Computed values

Within r2SCAN meta-GGA, the hexagonal As1 Nb1(10-10) surface (P-6m2, No. 187) is found to have a surface energy of 2.18 J/m².
the hexagonal Ca2 Ge3 Th3(10-10) surface (P6_3/mcm, No. 193) was studied in DFT (PBEsol), where its surface energy equals 1.10 J/m².
Within r2SCAN meta-GGA, the tetragonal Co1 Fe1 N1(100) surface (P4mm, No. 99) is found to have a surface energy of 1.72 J/m².
The (10-12) surface of Be4Nb4N7 (P63/m) was studied in r2SCAN meta-GGA (remark: may be polar), where its surface energy equals 2.34 J/m².
the monoclinic Au1 Cs2 H2(001) surface (P2_1/m, No. 11) was studied in r²SCAN+rVV10, where its surface energy equals 0.23 J/m².
Within r2SCAN meta-GGA, the (111) surface of FeIrSn (F-43m) is found to have a surface energy of 1.38 J/m².
Within r2SCAN meta-GGA, the tetragonal Os1 Sc2(110) surface (I4/mcm, No. 140) is found to have a surface energy of 1.50 J/m².
Within r²SCAN+rVV10, the trigonal Bi4 Cu1 Mg2 Ni1 Sm2(01-12) surface (P3m1, No. 156) is found to have a surface energy of 0.63 J/m².
The (311) surface of CuZnAl (F-43m) was studied in r2SCAN meta-GGA, where its surface energy equals 1.09 J/m².
Within r2SCAN meta-GGA, the hexagonal Ba4 Eu4 O15 Pt1 Zn3(20-21) surface (P6_3mc, No. 186) (remark: may be polar) is found to have a surface energy of 1.12 J/m².
the hexagonal Be1 Ga5 Mg3(21-31) surface (P-62m, No. 189) was studied in r2SCAN meta-GGA, where its surface energy equals 0.81 J/m².
Within r2SCAN meta-GGA, the (301) surface of CaScHf3N5 (C2/m) is found to have a surface energy of 1.44 J/m².
Within r2SCAN meta-GGA, the cubic Pd7 Sc1(110) surface (Fm-3m, No. 225) is found to have a surface energy of 1.76 J/m².
Within r²SCAN+rVV10, the tetragonal scheelite BiVO4(114) surface is found to have a surface energy of 0.70 J/m².
the tetragonal Re1 Te3(001) surface (I4mm, No. 107) was studied in r²SCAN+rVV10 (remark: perhaps lowered by a distortion), where its surface energy equals 0.18 J/m².
Within r²SCAN+rVV10, the (110) surface of Ta4Pt4In3Ga (P-43m) is found to have a surface energy of 2.39 J/m².
Within r²SCAN+rVV10, the rhombohedral Be1 Se1 Te1 Zn1(11-20) surface (R3m, No. 160) is found to have a surface energy of 0.55 J/m².
Within r2SCAN meta-GGA, the tetragonal Fe9 Ga1(310) surface (P4/m, No. 83) is found to have a surface energy of 2.37 J/m².
the tetragonal Ba4 Cu5 Nd2 O14 Ta1(110) surface (P4/mmm, No. 123) was studied in r2SCAN meta-GGA, where its surface energy equals 1.44 J/m².
Within r2SCAN meta-GGA, the cubic Al8 Ca1 Cu6 O24 Pb1(100) surface (Pm-3, No. 200) is found to have a surface energy of 1.71 J/m².
The (116) surface of chalcopyrite MgSiAs2 (I-42d) was studied in r2SCAN meta-GGA, where its surface energy equals 0.86 J/m².
Within DFT (PBEsol), the rhombohedral Cu1 O3 Ta1(10-10) surface (R-3c, No. 167) is found to have a surface energy of 0.62 J/m².
Within r2SCAN meta-GGA, the cubic Ge3 Ru8 Ti5(110) surface (Pm-3m, No. 221) (remark: may be polar) is found to have a surface energy of 2.53 J/m².
Within r2SCAN meta-GGA, the (001) surface of BiIn2O3F3 (P-1) is found to have a surface energy of 0.51 J/m².
the orthorhombic C2 Mn4 Zn1(301) surface (Pnma, No. 62) was studied in r2SCAN meta-GGA, where its surface energy equals 1.79 J/m².
the rhombohedral Hf1 Mg1 N2(10-14) surface (R-3m, No. 166) was studied in DFT (PBEsol), where its surface energy equals 1.33 J/m².
The (10-11) surface of VRe2N2 (P63/mmc) was studied in r2SCAN meta-GGA, where its surface energy equals 3.15 J/m².
Within r2SCAN meta-GGA, the tetragonal Mn11 Pd21(101) surface (P4/mmm, No. 123) is found to have a surface energy of 1.73 J/m².
the tetragonal Ni1 Pd2 Pt2(105) surface (I4/mmm, No. 139) was studied in r2SCAN meta-GGA, where its surface energy equals 1.70 J/m².
Within r²SCAN+rVV10, the orthorhombic In1 Sb1 Se3(001) surface (Pnma, No. 62) is found to have a surface energy of 0.19 J/m².
the tetragonal Ga6 K1 Pt1(001) surface (P4/mmm, No. 123) was studied in r²SCAN+rVV10, where its surface energy equals 0.95 J/m².
Within r²SCAN+rVV10, the (201) surface of IrTe2 (Pa-3) is found to have a surface energy of 0.74 J/m².